Simulation summary

## bare Ru(0001), trichloro(cyclopentadienyl)hafnium adsorbed on a full inhibitor layer of (dimethylamino)trimethylsilane (bound by SiMe3(NMe2) → SiC5H14N* + ½ H2; 1.9 per nm²), less one molecule per cell,, 1.57 nm² cell
r2SCAN+rVV10 results
d(Cl_ads–Ru_surf), shortest: 2.44 Å
d(Hf_ads–Ru_surf), shortest: 2.59 Å
z-position of the precursor Hf relative to the top heavy atom of the undisturbed layer: -2.2 Å
sum of the Bader net atomic charges over the adsorbed molecule: -0.41 e